Simulation summary

Within DFT (LDA), Ru₂SmSi₂ in I4/mmm is found to have a density of states within about 0.2 eV of the Fermi energy of 3.126 states/eV per atom, a spin polarisation in the vicinity of the Fermi level of 81.90 % and a highest spin moment of any atom of 5.471 μ_B.
Within HSE12s, the (010) Sn₃Pd₂Ca₃ surface in C2/m (4.6 Å thick) (remark: doubtful) is found to have a density of states within about 0.2 eV of the Fermi energy of 0.351 states/eV per atom.
Within r2SCAN+rVV10, the (101̄0) Rh₂BaSb surface in R3̄m (7.8 Å thick) (remark: doubtful: the average over energy may be far from the value at the Fermi level itself, and can even change the other way) is found to have a density of states within about 0.2 eV of the Fermi energy of 0.498 states/eV per atom.
Within DFT (PBEsol), the (101̄0) CoTiGe surface in P6₃mc (10.3 Å thick) is found to have a density of states within about 0.2 eV of the Fermi energy of 1.094 states/eV per atom.
Within HISS, the (001) BiNiSe surface in P2₁3 (12.3 Å thick) is found to have a density of states within about 0.2 eV of the Fermi energy of 0.282 states/eV per atom.
Within r2SCAN+SOC, Al₂AgPtTi₂ in P6̄m2 is found to have a density of states within about 0.2 eV of the Fermi energy of 0.770 states/eV per atom.
Within BEEF-vdW, the (110) Sn₃InSe₄ surface in P4/mmm (14.8 Å thick) (remark: doubtful: the k-mesh, or the interpolation on it, may be too coarse) is found to have a density of states within about 0.2 eV of the Fermi energy of 0.242 states/eV per atom.
The (11-20) surface of MgYPt4Al2 in R-3m (8.6 Å film) was studied in hybrid DFT (HSE06), where its density of states within about 0.2 eV of the Fermi energy equals 0.336 states/eV per atom.
the (001) BiRhCa surface in Pnma (15.9 Å thick) was studied in hybrid DFT (HSE06) (remark: doubtful: the cells may differ in a second way, such as a distortion that only some of them made, so their differences needn't come from the stated change), where its density of states within about 0.2 eV of the Fermi energy equals 0.438 states/eV per atom.
the (010) NiCoTi₂Si₂ surface in Pmc2₁ (20.7 Å thick) was studied in hybrid DFT (HSE06), where its density of states within about 0.2 eV of the Fermi energy equals 0.426 states/eV per atom.
The (001) surface of YbNi4As2 in P42/mnm (3.7 Å film) was studied in hybrid DFT (HSE06), where its density of states within about 0.2 eV of the Fermi energy equals 0.617 states/eV per atom.
Y4InSe3 in I4/mmm was studied in hybrid DFT (HSE06), where its density of states within about 0.2 eV of the Fermi energy equals 0.236 states/eV per atom.
Within BEEF-vdW, Zn₅Sc₄Sr in P4/mmm is found to have a density of states within about 0.2 eV of the Fermi energy of 0.865 states/eV per atom.
Within AM05, the (100) Ni₂PdTi₂ surface in P4/mbm (10.1 Å thick) is found to have a density of states within about 0.2 eV of the Fermi energy of 0.819 states/eV per atom.
the (001) NiIrO₄ surface in P2/c (5.0 Å thick) was studied in DFT (r2SCAN), where its density of states within about 0.2 eV of the Fermi energy equals 0.234 states/eV per atom, its spin polarisation in the vicinity of the Fermi level equals -32.42 % and its highest spin moment of any atom equals 1.387 μ_B.
the (110) Ni₄Cr surface in I4/m (11.7 Å thick) was studied in optB88-vdW, where its density of states within about 0.2 eV of the Fermi energy equals 1.440 states/eV per atom.
the (101̄0) InRuLa surface in P6̄2m (6.4 Å thick) was studied in HISS, where its density of states within about 0.2 eV of the Fermi energy equals 0.288 states/eV per atom.
Al₄Rh₃ in R3̄m was studied in SCAN+rVV10, where its density of states within about 0.2 eV of the Fermi energy equals 0.462 states/eV per atom.
Within optPBE-vdW, Zn₂AgAu₂Sr in P3̄m1 is found to have a density of states within about 0.2 eV of the Fermi energy of 0.392 states/eV per atom.
the (101̄0) AuPtRh₂Mg₄ surface in R3̄m (5.1 Å thick) was studied in DFT (PBEsol), where its density of states within about 0.2 eV of the Fermi energy equals 0.522 states/eV per atom.
the (101̄0) Ni₃Ti₇ surface in P6₃mc (13.5 Å thick) was studied in r2SCAN+rVV10, where its density of states within about 0.2 eV of the Fermi energy equals 1.161 states/eV per atom.
The (11-20) surface of CoNi3 in R-3m (3.7 Å film) was studied in DFT (r2SCAN), where its density of states within about 0.2 eV of the Fermi energy equals 0.998 states/eV per atom, its spin polarisation in the vicinity of the Fermi level equals -70.53 % and its highest spin moment of any atom equals 2.093 μ_B.
Zn₂Pt₃Ti₂ in R3̄m was studied in DFT (PBEsol), where its density of states within about 0.2 eV of the Fermi energy equals 0.580 states/eV per atom.
Al₃RhRu₂ in P4/mmm was studied in DFT (LDA), where its density of states within about 0.2 eV of the Fermi energy equals 0.645 states/eV per atom.